According to HISS, a Si dangling bond (backed by two N and one O) with As in place of the Si near the interface of SiO2 on Si3N4 (0.7 angstroms inside the Si3N4 (amorphous) from interface 2) (remark: one site in one model; the same calculation in HSE06 missed its lab check) has a transition level above valence band of amorphous Si3N4 (0/-1) of 3.06 eV and a transition level above valence band of amorphous Si3N4 (-1/-2) of 4.22 eV.